When a sheet of Nb3ReSe8 [Cm] (2 layers) is calculated with r2SCAN+D3(BJ) (remark: doubtful), the net moment is 0.15 μB/atom.

When Ga4AlAs5 [I-4] is calculated with r2SCAN, the theoretical widest gap near the Fermi level is 1.290 eV and the theoretical gap between filled and empty levels is 1.290 eV. When Al0.2Ga0.8As (alloy, F-43m) is measured, the band gap is 1.76 eV (film, low temperature, -400 mV bias, photocurrent onset).

We ran HISS on a (110)-cut slab of Mg3Ir2Ag (≈11-Å-thick layer with the outermost Ag substituted by Au, indices in the ordered crystal's lattice basis) and found that its theoretical band gap is 0.00 eV.

We ran r2SCAN+rVV10 on a neutral Ta self-interstitial in monoclinic LuTaO4 [P21/c] (48-atom supercell) and found that its net spin moment of the cell is 1 μB and its largest spin moment on one atom is 0.204 μB.

We ran r2SCAN on the (110) surface of orthorhombic Zr3RhN [Cmcm] (film 12.5 angstroms in thickness) and found that its mean distance to the nearest neighbour is 2.312 Å, its distance between the film's outermost nuclei is 11.52 Å and its shortest distance between two atoms is 2.073 Å.

We ran rev-vdW-DF2 on Be substituting for Se in Se [P3121] (3.7% Be) and found that its lattice constant a is 4.169 Å, its lattice constant c is 5.094 Å, its mean distance from the doped site to its 2 nearest neighbours is 2.080 Å and its change in volume per atom is 1.342 %.

When a neutral Nb-on-Ta antisite in TaNbW6 [P4/mmm] (32-atom cell, from the pure elements) is calculated with r2SCAN+rVV10, the defect formation energy is 0.11 eV.

When the (11-20) surface of hexagonal Pt2AuCu [P63/mmc] (film 4.1 angstroms in thickness) is calculated with r2SCAN, the work function is 4.97 eV.